According to DFT (PBEsol), Ge5Si9 in R3m, #160 ((10-10) in-plane biaxial strain of +1%, no out-of-plane cell relaxation) (remark: doubtful: the gap is so narrow that the bands may be inverted) has a hole effective mass mh* harmonically averaged over directions of 0.159 m0.
According to PET-OMat-S (machine-learned potential), TiTaO4 in Pnc2 has a G_VRH of 75.77 GPa, a Hill-averaged Young's modulus of 202.1 GPa, a Poisson's ratio (Hill) of 0.333, a longitudinal sound velocity vl (polycrystalline) of 6.522 km s⁻¹, an aggregate shear-wave velocity VS of 3.260 km s⁻¹ and an elastic-constant Debye temperature TD of 484.3 K.
At the DFT (PBEsol) level, La2ZnVO6 in P4/mmm, #123 shows a ΔEf of -2.71 eV atom⁻¹.
According to DFT (PBEsol), Na2SnCSiO7 in P2_1/m, #11 has an average Si-site bond length (4 nearest neighbors) of 1.641 angstrom.
According to LAK, CdSnMoO6 in P312, #149 has a ΔEf of -1.88 eV atom⁻¹.
According to DFT-LDA, MgCo2 in P6_3/mmc, #194 (ferromagnetic (11-20) planes stacked antiferromagnetically) has a spin polarization near the Fermi level of -13.12 %, a max. atomic spin moment ms of 0.325 μ_B and a relative energy (reference: run with ferromagnetic initial moments) of 14.25 meV per Co atom.
At the PET-OMat-S (machine-learned potential) level, La3Pt2 in R-3, #148 shows a ΔEf of -0.97 eV atom⁻¹.
At the PET-MAD-S 1.6+D3(BJ) (machine-learned potential) level, GeSSe in P3m1, #156 shows a G_VRH of 19.74 GPa, a Hill-averaged Young's modulus of 50.84 GPa, a C11 of 128.6 GPa, a C12 of 56.28 GPa, a C13 of 12.01 GPa and a C33 of 34.43 GPa.